{"formula": "GdInSe2", "sg": "R-3m", "xc": "MACE-MPA-0 (machine-learned potential)", "frequency of the lowest Γ-point optical mode (negative values denote imaginary frequencies) [1/cm]": 38.16}
{"formula": "YZrTaO6", "sg": "P-31c", "xc": "SevenNet-l3i5 (machine-learned potential)", "frequency of the lowest Γ-point optical mode (negative values denote imaginary frequencies) [1/cm]": 60.55}
{"formula": "IrCo2Ni2Al5", "sg": "R3m", "xc": "PET-OMat-S (machine-learned potential)", "frequency of the lowest Γ-point optical mode (negative values denote imaginary frequencies) [1/cm]": 93.37}
{"formula": "Mg3Hg3Se2Te4", "sg": "P3m1", "xc": "DFT (PBEsol)", "frequency of the lowest Γ-point optical mode (negative values denote imaginary frequencies) [1/cm]": 16.39}
{"formula": "CuGa2PSe2", "sg": "I-4m2", "xc": "SevenNet-0 (machine-learned potential)", "frequency of the lowest Γ-point optical mode (negative values denote imaginary frequencies) [1/cm]": 58.97}
{"formula": "FeCo2Ge", "sg": "P4/mmm", "xc": "DFT (PBEsol)", "frequency of the lowest Γ-point optical mode (negative values denote imaginary frequencies) [1/cm]": 131.3}
{"formula": "Ti4Co5Al", "sg": "P4/mmm", "xc": "PET-OMat-S (machine-learned potential)", "frequency of the lowest Γ-point optical mode (negative values denote imaginary frequencies) [1/cm]": 74.73}
{"formula": "Cd2GeO4", "sg": "Pbam", "xc": "SevenNet-l3i5 (machine-learned potential)", "frequency of the lowest Γ-point optical mode (negative values denote imaginary frequencies) [1/cm]": 74.39}
{"formula": "KAsS3", "sg": "Immm", "xc": "PET-MAD-S 1.6 (machine-learned potential)", "frequency of the lowest Γ-point optical mode (negative values denote imaginary frequencies) [1/cm]": -45.57}
{"formula": "HfNiC2", "sg": "P4/nmm", "xc": "DFT (PBEsol)", "frequency of the lowest Γ-point optical mode (negative values denote imaginary frequencies) [1/cm]": 95.95}
{"formula": "Cd2SiTe4", "sg": "I-42m", "xc": "MACE-MPA-0 (machine-learned potential)", "frequency of the lowest Γ-point optical mode (negative values denote imaginary frequencies) [1/cm]": 40.06}
{"formula": "Cd6Rh2Pt", "sg": "P-3m1", "xc": "SevenNet-0 (machine-learned potential)", "frequency of the lowest Γ-point optical mode (negative values denote imaginary frequencies) [1/cm]": 28.56}
{"formula": "Co4Ni3Ru", "sg": "P2/m", "xc": "MACE-MPA-0 (machine-learned potential)", "frequency of the lowest Γ-point optical mode (negative values denote imaginary frequencies) [1/cm]": 97.12}
{"formula": "C10H4Br4N2", "sg": "Cc", "case": "P = 6 GPa", "xc": "rVV10", "remark": "doubtful: the cell isn't fully relaxed", "frequency of the lowest Γ-point optical mode (negative values denote imaginary frequencies) [1/cm]": 50.91}
{"formula": "Co4PdCu", "sg": "P-6", "xc": "PET-OMat-S (machine-learned potential)", "frequency of the lowest Γ-point optical mode (negative values denote imaginary frequencies) [1/cm]": 135.7}
{"formula": "MgCdSeTe", "sg": "R3m", "xc": "PET-MAD-S 1.6 (machine-learned potential)", "frequency of the lowest Γ-point optical mode (negative values denote imaginary frequencies) [1/cm]": 44.12}
{"formula": "K2AuCuSe2", "sg": "C2/m", "xc": "PET-OMAD-S+D3(BJ) (machine-learned potential)", "frequency of the lowest Γ-point optical mode (negative values denote imaginary frequencies) [1/cm]": 17.80}
{"formula": "UNi4Al", "sg": "F-43m", "case": "+1% biaxial strain in the (001) plane", "xc": "r2SCAN meta-GGA", "frequency of the lowest Γ-point optical mode (negative values denote imaginary frequencies) [1/cm]": -52.50}
{"formula": "MoAgPt", "sg": "Cmmm", "xc": "PET-OMat-S (machine-learned potential)", "frequency of the lowest Γ-point optical mode (negative values denote imaginary frequencies) [1/cm]": -84.76}
{"formula": "Cd3Zn2STe4", "sg": "Cm", "xc": "Stillinger-Weber (force field)", "frequency of the lowest Γ-point optical mode (negative values denote imaginary frequencies) [1/cm]": 57.53}
{"formula": "Ga3In4BN8", "sg": "P3m1", "xc": "PET-OMat-S (machine-learned potential)", "frequency of the lowest Γ-point optical mode (negative values denote imaginary frequencies) [1/cm]": -256.5}
{"formula": "Ta5Au", "sg": "C2/m", "xc": "DFT (PBEsol)", "frequency of the lowest Γ-point optical mode (negative values denote imaginary frequencies) [1/cm]": 94.42}
{"formula": "CoCu2In3", "sg": "P-3m1", "xc": "r2SCAN meta-GGA", "frequency of the lowest Γ-point optical mode (negative values denote imaginary frequencies) [1/cm]": 71.34}
{"formula": "Li2ZnTi3O8", "sg": "P213", "case": "-1.6% (001) biaxial strain", "xc": "DFT (PBEsol)", "frequency of the lowest Γ-point optical mode (negative values denote imaginary frequencies) [1/cm]": 95.36, "ε_∞ (isotropic average)": 5.016, "directionally averaged long-wavelength refractive index": 2.240}